DFT results

[HSE06] nitrided SiO₂/Si(001), added O atom (bonded to 2 Si at 1.63 Å with an angle of 135°; 1.9 Å into the amorphous SiO2 from the interface) at an N dangling bond (backed by two Si) with O in place of the N (charge 0; 1.9 Å into the amorphous SiO2 from the interface) in a stack (remark: one small model of the interface): O IAO charge (ground state) = -0.92 e